Zr3Cu2As2Te2 (P-3m1) by PET-OMat, on slabs that it relaxed and DFT didn't → mean surface energy γ of the equilibrium morphology, with slab geometries optimised by an ML potential alone 0.27 J/m^2, fraction of the equilibrium crystal shape covered by its dominant {hkl} family, from slabs relaxed only with a machine-learning potential 60 %, flatness of the equilibrium crystal shape from slabs relaxed only with a machine-learned interatomic potential 2.76, elongation of the equilibrium crystal shape from slabs relaxed only with a machine-learning interatomic potential 1, sphericity of the equilibrium crystal shape (MLIP-only slab relaxation) 0.75
LiIrS2 (P-3m1), face: (0 0 1) by PET-OMat, on slabs that it relaxed and DFT didn't → mean surface energy γ of the equilibrium morphology, with slab geometries optimised by an ML potential alone 0.67 J/m^2, fraction of the equilibrium crystal shape covered by its dominant {hkl} family, from slabs relaxed only with a machine-learning potential 35 %, flatness of the equilibrium crystal shape from slabs relaxed only with a machine-learned interatomic potential 1.75, elongation of the equilibrium crystal shape from slabs relaxed only with a machine-learning interatomic potential 1, sphericity of the equilibrium crystal shape (MLIP-only slab relaxation) 0.87, {001} facet fraction in the Wulff construction (MLIP-relaxed slabs, no DFT relaxation) 26 %
USiS (P4/nmm) by PET-OMat, on slabs that it relaxed and DFT didn't → mean surface energy γ of the equilibrium morphology, with slab geometries optimised by an ML potential alone 0.52 J/m^2, fraction of the equilibrium crystal shape covered by its dominant {hkl} family, from slabs relaxed only with a machine-learning potential 64 %, flatness of the equilibrium crystal shape from slabs relaxed only with a machine-learned interatomic potential 3.89, elongation of the equilibrium crystal shape from slabs relaxed only with a machine-learning interatomic potential 1, sphericity of the equilibrium crystal shape (MLIP-only slab relaxation) 0.70
BaNiO2 (Cmcm) by PET-OMat, on slabs that it relaxed and DFT didn't → mean surface energy γ of the equilibrium morphology, with slab geometries optimised by an ML potential alone 0.62 J/m^2, fraction of the equilibrium crystal shape covered by its dominant {hkl} family, from slabs relaxed only with a machine-learning potential 26 %, flatness of the equilibrium crystal shape from slabs relaxed only with a machine-learned interatomic potential 1.04, elongation of the equilibrium crystal shape from slabs relaxed only with a machine-learning interatomic potential 1.1, sphericity of the equilibrium crystal shape (MLIP-only slab relaxation) 0.94
Ti2CuSb3 (P-4m2) by PET-OMat, on slabs that it relaxed and DFT didn't → mean surface energy γ of the equilibrium morphology, with slab geometries optimised by an ML potential alone 0.58 J/m^2, fraction of the equilibrium crystal shape covered by its dominant {hkl} family, from slabs relaxed only with a machine-learning potential 70 %, flatness of the equilibrium crystal shape from slabs relaxed only with a machine-learned interatomic potential 1, elongation of the equilibrium crystal shape from slabs relaxed only with a machine-learning interatomic potential 1.15, sphericity of the equilibrium crystal shape (MLIP-only slab relaxation) 0.80
HgAl2S4 (Fd-3m) by PET-OMat, on slabs that it relaxed and DFT didn't → mean surface energy γ of the equilibrium morphology, with slab geometries optimised by an ML potential alone 0.38 J/m^2, fraction of the equilibrium crystal shape covered by its dominant {hkl} family, from slabs relaxed only with a machine-learning potential 94 %, flatness of the equilibrium crystal shape from slabs relaxed only with a machine-learned interatomic potential 1, elongation of the equilibrium crystal shape from slabs relaxed only with a machine-learning interatomic potential 1, sphericity of the equilibrium crystal shape (MLIP-only slab relaxation) 0.96